{"compound": "non-crystalline La0.59Si0.3Al0.11O1.65", "method": "r2SCAN+rVV10", "remark": "a learned potential made the glass; this method failed its lab check; its conductivities tend to be low", "Allen-Feldman thermal conductivity at 300 K [W/(m K)]": 0.642, "thermal diffusivity at 300 K [mm²/s]": 0.314}
{"compound": "non-crystalline Si0.51Ca0.49O1.51", "method": "r2SCAN+rVV10", "remark": "a learned potential made the glass; this method failed its lab check; its conductivities tend to be low", "Allen-Feldman thermal conductivity at 300 K [W/(m K)]": 0.820, "thermal diffusivity at 300 K [mm²/s]": 0.396}
{"compound": "non-crystalline Hf0.56Ta0.27Al0.17O2.05", "method": "r2SCAN+rVV10", "remark": "a learned potential made the glass; this method failed its lab check; its conductivities tend to be low", "Allen-Feldman thermal conductivity at 300 K [W/(m K)]": 0.768, "thermal diffusivity at 300 K [mm²/s]": 0.312}
{"compound": "non-crystalline Si0.55P0.23Al0.22O2.01", "method": "r2SCAN+rVV10", "remark": "a learned potential made the glass; this method failed its lab check; its conductivities tend to be low", "Allen-Feldman thermal conductivity at 300 K [W/(m K)]": 0.798, "thermal diffusivity at 300 K [mm²/s]": 0.474}
{"compound": "non-crystalline Zr0.72Si0.21Al0.07O1.96", "method": "r2SCAN+rVV10", "remark": "a learned potential made the glass; this method failed its lab check; its conductivities tend to be low", "Allen-Feldman thermal conductivity at 300 K [W/(m K)]": 0.962, "thermal diffusivity at 300 K [mm²/s]": 0.403}
{"compound": "non-crystalline Al0.57Ca0.43O1.28", "method": "r2SCAN+rVV10", "remark": "a learned potential made the glass; this method failed its lab check; its conductivities tend to be low", "Allen-Feldman thermal conductivity at 300 K [W/(m K)]": 1.08, "thermal diffusivity at 300 K [mm²/s]": 0.484}
{"compound": "non-crystalline Ta2O5–ZrO2–Al2O3 (50.8 mol% Ta2O5, 41.3 mol% ZrO2, 7.9 mol% Al2O3)", "method": "r2SCAN+rVV10", "remark": "a learned potential made the glass; this method failed its lab check; its conductivities tend to be low", "Allen-Feldman thermal conductivity at 300 K [W/(m K)]": 0.756, "thermal diffusivity at 300 K [mm²/s]": 0.326}
{"compound": "non-crystalline Ge0.5S0.3Sb0.14Si0.06", "method": "r2SCAN+rVV10", "remark": "a learned potential made the glass; this method failed its lab check; its conductivities tend to be low", "Allen-Feldman thermal conductivity at 300 K [W/(m K)]": 0.228, "thermal diffusivity at 300 K [mm²/s]": 0.150}